{"formula": "tantalum niobium oxide TaNbO₅", "sg": "P2₁/m", "case": "neutral vacant O site (site 3 of 4), 28-atom cell, μ_i = μ_i(pure element)", "xc": "GGA-PBE", "formation energy [eV]": 5.65}
{"formula": "α-cristobalite SiO₂", "case": "neutral H interstitial, supercell of 24 atoms, under silicon-rich conditions", "xc": "GGA-PBE", "remark": "doubtful: it includes the strain energy of another functional's geometry", "formation energy [eV]": 2.81}
{"formula": "TiTaAlC", "sg": "P63mc", "case": "neutral Ta-on-Ti antisite, 32-atom cell, from the pure elements", "xc": "PET-MAD-S 1.6 (machine-learned potential)", "formation energy [eV]": 0.47}
{"formula": "MgSiO₃", "sg": "C2/m", "case": "neutral vacant Mg site, 30-atom cell, μ_i = μ_i(pure element)", "xc": "GGA-PBEsol", "formation energy [eV]": 7.77}